optB88-vdW//r2SCAN+rVV10 gives the reaction N-H* + Hf(NMe2)4 → N-Hf(NMe2)3* + HNMe2 (Hf(NMe2)4 = tetrakis(dimethylamido)hafnium) on aminated monoclinic HfO2(001), with 3.8 bridging NH2 and 3.8 bridging OH per nm² (1.06 nm² cell) (remark: r2SCAN+rVV10 missed its lab check on barriers; crowded by its periodic images; the slab has a lower form) an E<sub>TS</sub> − E<sub>IS</sub>, with the adsorbed state as initial state (IS) of 0.63 eV.